First-principles data

crystal; space group; system; method; remark; result
an extra O atom in amorphous MoN; -; in one cell, at the most stable site, with nearby atoms Mo 2.07, Mo 2.07, Mo 2.15, Mo 2.22 Å away, without zero-point energy; PBEsol on rescaled r2SCAN geometries; "not checked against measurements; a learned potential made the glass"; E_sol (most stable site, per atom, vs. triplet O2 gas) -2.72 eV
SiH2(NMe2)2 adsorbed on bare monoclinic HfO2(-111); -; coverage 0.76 per nm², intact; ωB97M-V//r2SCAN+rVV10; not checked against measurements; energy of adsorption, negative when adsorption is favorable -2.53 eV
ordered Hf0.5Zr0.5O2; P21; substitutional La impurity at the Zr site, atomically ordered alloy; DD-RSH-CAM; this method missed its lab check; lowest thermodynamically stable charge state -1 e
Σ31 (651)[-111] symmetric tilt grain boundary in diamond-cubic Si; -; -; r²SCAN; may depend on the cell's size; radius of the largest empty sphere, measured to the nearest atom center 2.70 angstrom
monoclinic (P21/c) ZrO2 with La on 6.25% of the cation sites, Y on 6.25% of the cation sites and compensating vacancies on 3.12% of the O sites; -; stress-free, one quasi-random Zr28La2Y2O62 cell; r²SCAN; -; "mean static dielectric constant at fixed strain 20.9; lowest principal clamped static permittivity ε^S 17.9; intermediate principal clamped static permittivity ε^S 21.5; maximum principal static dielectric constant, strain-clamped 23.3"
Si0.5Ge0.5(100)-(2×1), with one Cl on each dimer atom; -; removal of one surface atom as SiCl(g), 1.23 nm² cell; RPBE//r2SCAN+rVV10; "not checked against measurements; an upper bound; one random arrangement of the alloy"; ΔE_removal at the most favorable site found, with any ligands drawn from the surface 4.19 eV
aqueous [Cr(C3H4N2)(H2O)5]³⁺; -; "octahedral, quartet, ligand bound by 1 ring N, protonated at ring N; ligand, in any protonation state: pyrazole"; B3LYP-D4/C-PCM with 12 explicit outer waters; -; "average distance from chromium to the nitrogen donor in the ligand's ring 2.038 angstrom; mean Cr–O(aqua) distance 1.997 angstrom; number of solute–outer water hydrogen bonds with the solute as donor 10; hydrogen-bond number N_HB (donor: outer waters, acceptor: solute) 1"
Sn in place of one Mo atom 4.1 Å below the Si-terminated Mo3Si(110) surface; -; -; RPBE on rescaled rev-vdW-DF2 geometries; the same calculation in rev-vdW-DF2 missed its lab check on pure metals; Sn-for-Mo substitution energy vs. α-Sn(s) and Mo(s) 2.91 eV
Si3N4 on polar Al0.25Ga0.75N surfaces; -; "Ga atom (bonded to 4 N at 1.93 to 1.96 Å; 0.8 Å into the Al0.25Ga0.75N from the interface at the metal face (0001) of Al0.25Ga0.75N) in a stack"; PBEsol ΔSCF on HSE06 geometries; "atoms' shifts narrowly missed their lab check; one small model of the interface"; "Ga 2p core-level shift with respect to the mean binding energy in the Al0.25Ga0.75N interior 0.10 eV; initial-state contribution to the Ga 2p core-level shift relative to the mean line inside the Al0.25Ga0.75N 0.04 eV; final-state term of ΔE_B(Ga 2p) relative to the mean line in the Al0.25Ga0.75N interior 0.06 eV"
pre-reactive complex for gas-phase ligand exchange between WCl5 and SiH3N(CH3)2 to give W(N(CH3)2)Cl4 and SiH3Cl; -; doublet spin state; ωB97X-D3(BJ); -; "W–Cl distance (bond broken in the reaction) 2.29 angstrom; W–Cl Mayer BO (bond cleaved in the reaction) 1.08; Si–N distance (bond broken in the reaction) 1.81 angstrom; Si–N Mayer BO (bond cleaved in the reaction) 0.86; W–N separation for the bond created by the reaction 2.33 angstrom; Mayer bond order for the tungsten–nitrogen bond established in the course of the reaction 0.41"
amorphous InGaZnO4 cooled from the melt at 270 K/ps; -; "O atom (bonded to 1 In, 1 Ga and 1 Zn; to 2 In, 1 Ga and 1 Zn without the defect; 3.84 Å from the defect) at an O vacancy holding two H (charge 0; as two H on metals; the missing O was bonded to 2 Ga and 1 Zn; nearest metals Zn at 1.8 Å, Ga at 2.0 Å, Ga at 2.2 Å, In at 3.6 Å and Zn at 3.7 Å)"; LAK on r2SCAN geometries; "such values missed their lab check; a learned potential made the glass; includes a lasting rearrangement of the glass; the sign means little, as η is near 1"; ¹⁷O quadrupolar coupling constant C_Q -2.45 MHz
beta-gallia; -; substitutional Si impurity at the Ga site next to H in an interstitial position, charge 0, on the Ga site with 4 O at 1.84 to 1.87 Å, atom: O with 1 Si at 1.73 Å and 3 Ga at 2.06 to 2.26 Å, 1.7 Å from the defect; PBEsol ΔSCF on r2SCAN geometries; such values missed their lab check; "O 1s core-level shift relative to the same site in the perfect crystal 0.01 eV; O 1s binding energy minus its site-averaged value in the defect-free lattice 0.12 eV"